Nb2TiVO8 in Cmmm, (010) surface, 10.0 Å slab
functional: DFT (r2SCAN)
avg. NN distance rNN: 1.930 Å
film thickness measured between the outermost atomic centers: 9.264 Å
shortest interatomic distance: 1.775 Å

Cs2PbCl2Br2 in I4/mmm, (100) surface, 5.6 Å film
functional: hybrid DFT (HSE06)
avg. NN distance rNN: 3.011 Å
film thickness measured between the outermost atomic centers: 2.892 Å
shortest interatomic distance: 2.671 Å

IrCu in P4/nmm, (001) surface, 14.0 Å slab
functional: DFT (r2SCAN)
avg. NN distance rNN: 2.560 Å
film thickness measured between the outermost atomic centers: 12.14 Å
shortest interatomic distance: 2.508 Å

GdO2 in C2/m, (010) surface, 5.8 Å film
functional: DFT-PBEsol
avg. NN distance rNN: 1.959 Å
film thickness measured between the outermost atomic centers: 3.870 Å
shortest interatomic distance: 1.479 Å

AgAlO2 in I-42d, (110) surface, 8.7 Å slab
functional: hybrid DFT (HSE06)
avg. NN distance rNN: 1.851 Å
film thickness measured between the outermost atomic centers: 7.888 Å
shortest interatomic distance: 1.671 Å

SrCaZn2Sn2 in P3m1, (11-20) surface, 4.7 Å film
functional: DFT-PBEsol
avg. NN distance rNN: 2.758 Å
film thickness measured between the outermost atomic centers: 2.993 Å
shortest interatomic distance: 2.679 Å

Ti3Pd2 in P4/mmm, (110) surface, 8.0 Å film
functional: DFT (r2SCAN)
remark: doubtful
avg. NN distance rNN: 2.701 Å
film thickness measured between the outermost atomic centers: 6.199 Å
shortest interatomic distance: 2.652 Å

CaScCu2Ge2 in P-3m1, (11-20) surface, 8.4 Å slab
functional: DFT (r2SCAN)
avg. NN distance rNN: 2.551 Å
film thickness measured between the outermost atomic centers: 6.627 Å
shortest interatomic distance: 2.400 Å

Ti5Ru3, slab cut parallel to the (110) plane, around 9 angstroms thick, outermost ruthenium swapped out for nickel
functional: DFT-PBEsol
avg. NN distance rNN: 2.472 Å
z_max − z_min of the atomic positions: 6.461 Å
distance from a substituted site to the nearest host atom in the film: 2.426 Å

CaYPt2 in P4/mmm, (110) surface, 9.8 Å slab
functional: DFT (r2SCAN)
avg. NN distance rNN: 2.869 Å
film thickness measured between the outermost atomic centers: 7.562 Å
shortest interatomic distance: 2.799 Å

HfTaB4 in P6/mmm, (11-20) surface, 9.3 Å slab
functional: DFT (r2SCAN)
avg. NN distance rNN: 2.005 Å
film thickness measured between the outermost atomic centers: 7.919 Å
shortest interatomic distance: 1.768 Å

AgPS in Pnma, (100) surface, 5.9 Å slab
functional: hybrid DFT (HSE06)
avg. NN distance rNN: 2.184 Å
film thickness measured between the outermost atomic centers: 3.942 Å
shortest interatomic distance: 2.063 Å

MnFe8 in I4/mmm, (110) surface, 11.8 Å slab
functional: DFT-PBEsol
avg. NN distance rNN: 2.390 Å
film thickness measured between the outermost atomic centers: 9.819 Å
shortest interatomic distance: 2.348 Å

SrVCoP2 in I-4m2, (100) surface, 7.6 Å slab
functional: DFT-PBEsol
avg. NN distance rNN: 2.406 Å
film thickness measured between the outermost atomic centers: 5.868 Å
shortest interatomic distance: 2.139 Å

Y2ScAu in Imm2, (100) surface, 5.4 Å slab
functional: DFT (r2SCAN)
avg. NN distance rNN: 2.926 Å
film thickness measured between the outermost atomic centers: 3.745 Å
shortest interatomic distance: 2.652 Å

Cu2SnS3 in Imm2, (010) surface, 5.7 Å slab
functional: DFT (r2SCAN)
avg. NN distance rNN: 2.260 Å
film thickness measured between the outermost atomic centers: 4.169 Å
shortest interatomic distance: 2.231 Å

Ti5ZnGa2 in I4/mmm, (100) surface, 4.0 Å film
functional: DFT (r2SCAN)
avg. NN distance rNN: 2.669 Å
film thickness measured between the outermost atomic centers: 2.082 Å
shortest interatomic distance: 2.595 Å

La6CuSe5 in C2/m, (010) surface, 19.1 Å slab
functional: DFT (r2SCAN)
avg. NN distance rNN: 2.990 Å
film thickness measured between the outermost atomic centers: 17.38 Å
shortest interatomic distance: 2.818 Å

Sc2NiAl4Si2 in I4/mmm, (001) surface, 9.3 Å film
functional: DFT (r2SCAN)
avg. NN distance rNN: 2.566 Å
film thickness measured between the outermost atomic centers: 6.675 Å
shortest interatomic distance: 2.392 Å

Sn2PtS4Se2 in Cm, atomically thin sheet, 2 ML
functional: HSE06+D3
avg. NN distance rNN: 2.485 Å
z_max − z_min of the atomic positions: 9.101 Å
mean spacing of neighbouring layers: 6.042 Å

In3NAsSb in Cm, (010) surface, 4.1 Å slab
functional: DFT (r2SCAN)
avg. NN distance rNN: 2.284 Å
film thickness measured between the outermost atomic centers: 3.603 Å
shortest interatomic distance: 2.070 Å

CaSnO3 in R-3, (11-20) surface, 11.0 Å slab
functional: hybrid DFT (HSE06)
avg. NN distance rNN: 2.073 Å
film thickness measured between the outermost atomic centers: 10.10 Å
shortest interatomic distance: 1.953 Å

Fe2Ge in P-62m, (10-10) surface, 11.4 Å slab
functional: DFT (r2SCAN)
avg. NN distance rNN: 2.443 Å
film thickness measured between the outermost atomic centers: 10.21 Å
shortest interatomic distance: 2.353 Å

CaNiSi3 in I4mm, (100) surface, 8.1 Å slab
functional: DFT (r2SCAN)
avg. NN distance rNN: 2.411 Å
film thickness measured between the outermost atomic centers: 6.251 Å
shortest interatomic distance: 2.201 Å